Calculated properties

With r²SCAN, we obtain for O solute atom at a CSL interface of Mo(110) and Ru(0001) (solute coverage 1 atom per 1.05 nm², 15:16 coincidence cell, 24.7° rotation, Ru strained 3% and 0.9%) (remark: not checked against measurements; an idealized interface, with no sites tried inside the Ru) an E_seg^FS, interstitial solute from bulk Mo to the Mo fracture surface (negative = bound) of -4.14 eV.
Calculations on H at the Σ19 (116)[1-10] symmetric tilt grain boundary in bcc Mo (areal solute density 1/0.61 nm⁻²) with r²SCAN (remark: not checked against measurements) yield an E_seg^FS (interstitial site in bulk Mo → most stable site on either fracture surface, negative = bound) of -1.32 eV.
Calculations on nitrogen at the coincidence-lattice interface between the (110) face of Mo and the (001) face of TiN (areal solute density 1/0.84 nm⁻², commensurate 12:10 surface cells, θ = 26.2°, ε(TiN) = -1.9%, -4.1%) with r²SCAN (remark: not checked against measurements; an idealized interface, with no sites tried inside the TiN; the fracture surfaces are metastable) yield an E_seg^FS, interstitial solute from bulk Mo to the Mo fracture surface (negative = bound) of -2.62 eV.